crystal & symmetry & system & functional & result \\
\hline
CrSn$_{2}$ & P6$_{2}$22, hexagonal & +1.5% biaxial strain parallel to (0001), zero out-of-plane strain & r²SCAN+SOC & magnetization M 1.1 μB per atom \\
CsB3S5 & P1 & +3% uniaxial strain along [100] & r2SCAN meta-GGA & hole effective mass m$_{h}$* harmonically averaged over directions 2.190 m₀; total energy per atom referenced to zero strain 3.525 meV atom⁻¹; applied uniaxial stress (σ > 0 for tension) 1.624 GPa \\
C$_{16}$H$_{11}$ClO & P1, triclinic & - & GW (G₀W₀@r²SCAN) & calculated direct gap E$_{g}$,dir 4.159 eV \\
Fe$_{5}$Ge & P-3m1, trigonal & - & DFT (PBEsol) & formation energy per atom -0.1 eV per atom \\